Computed values

## NbW₂ in P-3m1, trigonal
PET-OMat-S (machine-learned potential) results
formation energy: -0.05 eV/atom

## (110)-oriented PtNiSi surface in F-43m, cubic, 7.7 Å slab
DFT-LDA results
work function: 5.15 eV

## (11-20)-oriented Ga₃AlAs₃Sb surface in P3m1, trigonal, 10.3 Å slab
PBE+D4 results
computed band gap: 0.96 eV

## Sn₂Re₂AsS₇ in Cm, monoclinic, pair in the middle configuration
rev-vdW-DF2 results
density of states within about 0.4 eV of the Fermi level: 0.295 states/eV per atom

## SnSiGe₂ in Cm, monoclinic, neutral Si on the Sn site (site 2 of 3), 36-atom host supercell
HSE06 hybrid DFT results
computed widest gap near the Fermi level: 0.502 eV
computed gap between filled and empty levels: 0.502 eV

## (11-20)-oriented InAlSb₂ surface in R3m, rhombohedral, 9.1 Å slab
revTPSS results
computed band gap: 0.90 eV

## (11-20)-oriented Sc₂CSe surface in R3m, rhombohedral, 5.7 Å slab
PBE0 results
computed smallest direct gap: 2.106 eV

## LiBiS2 in R-3m
DFT (PBE) results
volume: 21.8 Å³/atom

## In3AlN4 in Pm, Zn substituting for Al, 1 in 4
DFT (PBEsol) results
substitution energy: 3.94 eV

## Sn2GeSe6 in C2/m, sheet, 1 layer
PBEsol+D3(BJ) results
electron affinity: 5.50 eV

## ZrNBr in Pmmn, orthorhombic, 2D sheet, 2L
DFT-LDA results
mean electron effective mass: 0.29 m_e

## GeBiSbTe₄, 2D sheet
RPBE results
remark: doubtful
ionization energy: 4.43 eV

## TaNbMo₂O₁₁ in R3m, rhombohedral, 2D sheet, 2L
DFT-LDA results
remark: doubtful
electron affinity: 6.55 eV

## Li₂ZnGe₂O₆ in P2, monoclinic
PBE+D3 results
volume: 14.6 Å³/atom

## TlInP₂ in Cm, monoclinic, Ge substitutional on In, -2% biaxial strain in the (11-20) plane (cubic {110}), 1 in 9 substituted
PET-OMAD-S (machine-learned potential) results
substitution energy: 0.42 eV

## CdMnCl₄ in P2/m, monoclinic
DFT-LDA results
largest spin moment on one atom: 4.300 μB